Simulation summary

SevenNet-l3i5 (machine-learned potential) run on tetragonal spinel CuO₄Rh₂, S on the O site (SO), site fraction 1/16 finished: ΔE_sub = 1.24 eV
LDA run on scandium tin oxide (Sc₃SnO) (Pm3̄m, cubic), H on the O site (HO), site fraction 1/8 finished: ΔE_sub = 5.12 eV